First-principles data

CrB-type CuZr, uniaxial [001] strain of +2%; vdW-DF-cx; mean density of states in a window of roughly ±0.2 eV centred on E<sub>F</sub>: 0.962 states/eV per atom; average v<sub>F</sub>: 2.347 10⁵ m/s
TaPbSe2 (P-6m2); PW91; formation energy: -0.68 eV atom⁻¹
trigonal GeSi<sub>5</sub> (P3m1); PBE; calculated lowest direct band-gap energy E<sub>dir</sub>: 1.331 eV
orthorhombic CsScSeTe (Pmm2); LDA; calculated lowest direct band-gap energy E<sub>dir</sub>: 1.458 eV
Mo4S5SeTe2 (Cm), -0.75% biaxial strain in the (100) plane; rev-vdW-DF2; cell length a: 26.86 angstrom; length of lattice vector b: 3.254 angstrom; c-axis length: 5.602 angstrom; mass density: 6.072 g/cc; mean nearest-neighbour distance: 2.468 angstrom; shortest Mo–X distance (X in the first shell): 2.389 angstrom
2H-aluminium phosphide; rev-vdW-DF2; CBM effective mass: 0.32 mₑ
monoclinic Ga<sub>6</sub>SSe<sub>5</sub> (Cm); rev-vdW-DF2; formation energy: -0.59 eV atom⁻¹
YNi2B2C (I4/mmm), at 6 GPa; PET-OMat-S (machine-learned potential); V/N: 10.5 Å3/atom